Sc5CoAg4 (space group P4/mmm) by PBEsol+DMFT -> maximum long-time d-shell magnetic moment in the paramagnetic phase 0.418 Bohr magnetons, largest instantaneous d-shell magnetic moment 1.481 Bohr magnetons, effective mass enhancement 1.140
Sn$_8$Ge$_2$S$_9$Se (space group P1), neutral tin on the sulfur site (SnS) (site 5 of 9), 40-atom cell, chemical potentials of the pure elements by hybrid DFT (HSE06) (remark: doubtful: it includes the strain energy of another functional's geometry) -> formation energy E$_f$ 2.03 eV